* ordered Ba0.5Sr0.5CdSi0.75Ge0.25 in I4mm, tetragonal, constrained to the Ba2Sr2Mg4Si3Ge lattice: r2SCAN average nearest-neighbor distance 3.013 angstrom, mean distance d_avg of the 4 nearest atoms from the Cd site 2.850 angstrom
* AlTaPt2 in Pmm2, orthorhombic, constrained to the MgTaPt2 lattice: r2SCAN average nearest-neighbor distance 2.704 angstrom, mean distance d_avg of the 12 nearest atoms from the Al site 2.846 angstrom
* BaMgSO in P2_1/m, monoclinic, constrained to the BaMnSO lattice: PBEsol average nearest-neighbor distance 2.277 angstrom, mean distance d_avg of the 2 nearest atoms from the Mg site 1.932 angstrom
* SrSnO3 in Cmcm, orthorhombic, uniaxial [100] strain of +1.6%, laterally clamped: r2SCAN average nearest-neighbor distance 2.177 angstrom, shortest bond length from Sr to its first coordination sphere 2.499 angstrom, d_max from Sr to its first coordination shell 2.657 angstrom
* ZrTe in Pnma, orthorhombic, constrained to the TiTe lattice: r2SCAN average nearest-neighbor distance 2.762 angstrom, mean distance d_avg of the 8 nearest atoms from the Zr site 2.917 angstrom
* SnSi7 in R3, +4.5% biaxial strain in the (0001) plane, other dimensions held: r2SCAN average nearest-neighbor distance 2.415 angstrom, shortest bond length from Si to its first coordination sphere 2.352 angstrom, d_max from Si to its first coordination shell 2.703 angstrom
* ZrTiZn in P4/nmm, on the lattice of ZrTiCu: r2SCAN average nearest-neighbor distance 2.744 angstrom, mean distance d_avg of the 13 nearest atoms from the Zn site 2.907 angstrom
* CaS2 in I4/mcm, tetragonal, constrained to the SrS2 lattice: r2SCAN average nearest-neighbor distance 2.454 angstrom, mean distance d_avg of the 8 nearest atoms from the Ca site 3.097 angstrom
* MgCdHgMnO4 in Cm, monoclinic, constrained to the MgCdHgZnO4 lattice: r2SCAN average nearest-neighbor distance 2.031 angstrom, mean distance d_avg of the 4 nearest atoms from the Mn site 1.979 angstrom
* Ba2Y2LiAg3 in I4mm, -1.5% uniaxial strain along [001], other dimensions held: r2SCAN average nearest-neighbor distance 3.170 angstrom, shortest bond length from Ag to its first coordination sphere 3.039 angstrom, d_max from Ag to its first coordination shell 3.834 angstrom
* ordered Ga0.75Al0.25N in R-3m, rhombohedral, constrained to the Sc3AlN4 lattice: PBEsol average nearest-neighbor distance 2.176 angstrom, mean distance d_avg of the 6 nearest atoms from the Ga site 2.199 angstrom
* CoB in Pnma, orthorhombic, sheared by +4.5% between the [001] and [010] axes: r2SCAN average nearest-neighbor distance 1.935 angstrom, shortest bond length from B to its first coordination sphere 1.807 angstrom, d_max from B to its first coordination shell 2.131 angstrom
* NbRu3 in Pm-3m, on the lattice of NbNi3: r2SCAN average nearest-neighbor distance 2.582 angstrom, mean distance d_avg of the 12 nearest atoms from the Ru site 2.582 angstrom
* K3In2Br5 in I4/mmm, tetragonal, sheared by +3.38% between the [110] and [001] axes: HSE06 average nearest-neighbor distance 3.332 angstrom, shortest bond length from K to its first coordination sphere 3.327 angstrom, d_max from K to its first coordination shell 3.345 angstrom
* DyCoSi3 in I4mm, tetragonal, constrained to the DyIrSi3 lattice: PBEsol average nearest-neighbor distance 2.416 angstrom, mean distance d_avg of the 5 nearest atoms from the Co site 2.276 angstrom
* Ga3P2Sb in Cm, monoclinic, constrained to the Ga3As2Sb lattice: r2SCAN average nearest-neighbor distance 2.461 angstrom, mean distance d_avg of the 4 nearest atoms from the P site 2.471 angstrom
* ZrAlSe in P4/nmm, tetragonal, constrained to the ZrGaSe lattice: r2SCAN average nearest-neighbor distance 2.703 angstrom, mean distance d_avg of the 4 nearest atoms from the Al site 2.605 angstrom
* ordered Hg0.75Zn0.25Se0.5Te0.5 in Amm2, orthorhombic, constrained to the Cd3ZnSe2Te2 lattice: r2SCAN average nearest-neighbor distance 2.632 angstrom, mean distance d_avg of the 4 nearest atoms from the Hg site 2.739 angstrom
* Ta2O5 in Cmmm, orthorhombic, sheared by +1.8% between the [100] and [010] axes: PBEsol average nearest-neighbor distance 1.930 angstrom, shortest bond length from Ta to its first coordination sphere 1.900 angstrom, d_max from Ta to its first coordination shell 2.195 angstrom
* In4N2PSb in P3m1, -3% biaxial strain in the (0001) plane, other dimensions held: r2SCAN average nearest-neighbor distance 2.310 angstrom, shortest bond length from In to its first coordination sphere 2.152 angstrom
* Cs2Au2HfSe3S in P1, triclinic, constrained to the Cs2Ag2HfSe3S lattice: r2SCAN average nearest-neighbor distance 2.763 angstrom, mean distance d_avg of the 4 nearest atoms from the Au site 2.667 angstrom
* YAgZnAl2 in I4mm, on the lattice of YCuZnAl2: r2SCAN average nearest-neighbor distance 2.578 angstrom, mean distance d_avg of the 5 nearest atoms from the Ag site 2.495 angstrom
* Sn3MgO4 in Amm2, orthorhombic, sheared by +4.5% between the [010] and [100] axes: r²SCAN+rVV10 average nearest-neighbor distance 2.090 angstrom, shortest bond length from Sn to its first coordination sphere 2.183 angstrom, d_max from Sn to its first coordination shell 2.230 angstrom
* Al2CO in R-3m, rhombohedral, +3% (11-20) biaxial strain, out-of-plane dimension fixed: HSE06 average nearest-neighbor distance 1.989 angstrom, shortest bond length from C to its first coordination sphere 1.954 angstrom, d_max from C to its first coordination shell 2.294 angstrom